* tetragonal intermetallic Fe$_3$CoPd$_2$Ni$_6$ [P4mm, No. 99]: GGA-PBEsol volume 11 Å³ per atom
* 3R-WS2 [R3m]: MN15 calculated band gap 3.1 eV; vs experiment: optical gap 2.07 eV (3R)